Computed values

rev-vdW-DF2 run on α-quartz SiO2(0001) with 9.7 geminal silanols per nm², band of the symmetric C-H stretch of CH3 bonded to Si (3 modes per cell) at the reacting site after the step O-H* + SiMe3(NMe2) → O-SiMe3* + HNMe2, 1.4 nm² cell (remark: such values missed their lab check in r2SCAN+rVV10; the product may have lower forms) finished: intensity-weighted average harmonic wavenumber = 2938 1/cm